DFT results

According to r2SCAN, SrZnPF (P4/nmm, #129) has an ion-clamped dielectric constant of 6.24, an ionic dielectric constant ε$_{ion}$ of 8.83, a refractive index of 2.50, a birefringence δ of 0.596, a R (below E$_{g}$) of 0.183 and an electronic contribution to the polarizability of 11.0 Å³ per formula unit.
According to r2SCAN+U, AlCrO3 (R-3) has an isochoric specific heat capacity (298 K) of 0.655 J g⁻¹ K⁻¹.